{"compound": "B at the Σ5 symmetric tilt GB in bcc Mo with boundary plane (210) and tilt axis [001]", "system": "1.13 solutes per nm² of boundary", "method": "DFT (r2SCAN)", "remark": "this method missed its lab check", "solute segregation energy from its most stable site in bulk Mo to the most favourable segregation site (negative for exothermic segregation) [eV]": -3.21}